Calculated properties

La2FeCoO6 in R-3, (11-20) surface, 5.4 Å film
functional: HSE06
electron affinity χ: 3.54 eV

ScInS2 in R-3m, (11-20) surface, 5.5 Å film
functional: r2SCAN
electron affinity χ: 3.73 eV

PbClI in P3m1, 2D sheet, 3 layers
functional: rev-vdW-DF2
remark: doubtful
electron affinity χ: 4.00 eV

MnGa2O4 in C2/m, (110) surface, 11.5 Å film
functional: HSE06
remark: not the ground state
electron affinity χ: 3.45 eV